Within r²SCAN with HSE06 band edges, a Cu_In center in Cu2In2TeS3 (space group C2) (defect formation energy minimized over growth conditions) (remark: further charges may be stable) is found to have a formation energy with Fermi level at valence band top (charge -2) of 2.07 eV.
Within r²SCAN+rVV10 with HSE06 band edges, a V_Te center in Dy4Te3S4 (space group C2/m) (Wyckoff 4i, x = 0.37, y = 0, z = 0.63, growth conditions giving the defect its lowest formation energy) (remark: further charges may be stable) is found to have a formation energy with Fermi level at valence band top (charge 0) of 0.26 eV, a formation energy with Fermi level at valence band top (charge -1) of 2.06 eV and a formation energy with Fermi level at valence band top (charge -2) of 3.75 eV.
Te vacancy in CsTmZnTe3 (space group Cmcm) (site 8f at 0 0.38 0.55, in the growth that favours it most) was studied in r²SCAN+rVV10 with HSE06 band edges (remark: further charges may be stable), where its formation energy with Fermi level at valence band top (charge +2) equals 0.40 eV, its formation energy with Fermi level at valence band top (charge +1) equals 1.10 eV and its formation energy with Fermi level at valence band top (charge 0) equals 1.66 eV.
A F_O center in ZnGa3ON3 (space group P1) (1a position, fractional coordinates 0.48, 0.48, 0.7, equilibrated with the crystal's decomposition phases) was studied in r²SCAN with HSE06 band edges, where its formation energy with Fermi level at valence band top (charge +1) equals -0.92 eV and its formation energy with Fermi level at valence band top (charge 0) equals 1.67 eV.
A Fe_Ga center in Sr3Ga2P4 (space group C2/c) (defect formation energy minimized over growth conditions) was studied in r²SCAN with HSE06 band edges, where its formation energy with Fermi level at valence band top (charge +2) equals 1.09 eV, its formation energy with Fermi level at valence band top (charge +1) equals 0.59 eV, its formation energy with Fermi level at valence band top (charge 0) equals 0.67 eV, its formation energy with Fermi level at valence band top (charge -1) equals 1.60 eV, its formation energy with Fermi level at valence band top (charge -2) equals 3.24 eV and its formation energy with Fermi level at valence band top (charge -3) equals 5.42 eV.
An I_Se center in γ-GaSe (space group R3m) (3a site at x = 0, y = 0, z = 0.29, growth conditions giving the lowest defect formation energy) was studied in r²SCAN+rVV10 with HSE06 band edges, where its formation energy with Fermi level at valence band top (charge +1) equals 0.51 eV, its formation energy with Fermi level at valence band top (charge 0) equals 1.78 eV and its formation energy with Fermi level at valence band top (charge -1) equals 3.06 eV.
Within r²SCAN+rVV10 with HSE06 band edges, a H_i center in AgInSeS (space group Cc) (defect formation energy minimized over growth conditions) is found to have a formation energy with Fermi level at valence band top (charge +1) of 0.52 eV, a formation energy with Fermi level at valence band top (charge 0) of 1.72 eV and a formation energy with Fermi level at valence band top (charge -1) of 3.16 eV.
Within r²SCAN with HSE06 band edges, Co on Mg's site in spinel MgSc2Se4 (space group Fd-3m) (in the growth that favours it most) is found to have a formation energy with Fermi level at valence band top (charge +3) of 1.18 eV, a formation energy with Fermi level at valence band top (charge +2) of 0.68 eV, a formation energy with Fermi level at valence band top (charge +1) of 0.38 eV, a formation energy with Fermi level at valence band top (charge 0) of 0.22 eV and a formation energy with Fermi level at valence band top (charge -1) of 2.00 eV.
A V_Se center in SrIn2Se4 (space group Fddd) (32h position, fractional coordinates 0.0, 0.09, 0.5, optimal growth conditions for forming this defect) was studied in r²SCAN+rVV10 with HSE06 band edges (remark: further charges may be stable), where its formation energy with Fermi level at valence band top (charge +2) equals -0.76 eV, its formation energy with Fermi level at valence band top (charge +1) equals 0.63 eV, its formation energy with Fermi level at valence band top (charge 0) equals 1.46 eV, its formation energy with Fermi level at valence band top (charge -1) equals 3.81 eV and its formation energy with Fermi level at valence band top (charge -2) equals 6.41 eV.
Within r²SCAN with HSE06 band edges, a V_Si center in BaSi2O2N2 (space group Pbcn) (defect formation energy minimized over growth conditions) is found to have a formation energy with Fermi level at valence band top (charge -3) of 16.61 eV and a formation energy with Fermi level at valence band top (charge -4) of 19.44 eV.
A Mg_Si center in Cu2MgSiSe4 (space group Pmn21) (defect formation energy minimized over growth conditions) was studied in r²SCAN with HSE06 band edges, where its formation energy with Fermi level at valence band top (charge 0) equals 2.65 eV, its formation energy with Fermi level at valence band top (charge -1) equals 2.75 eV and its formation energy with Fermi level at valence band top (charge -2) equals 3.23 eV.
Within r²SCAN+rVV10 with HSE06 band edges, Ni on Zr's site in Sc3In3ZrSe8 (space group R-3m) (in the growth that favours it most) (remark: further charges may be stable) is found to have a formation energy with Fermi level at valence band top (charge -2) of 2.16 eV, a formation energy with Fermi level at valence band top (charge -3) of 2.71 eV and a formation energy with Fermi level at valence band top (charge -4) of 3.33 eV.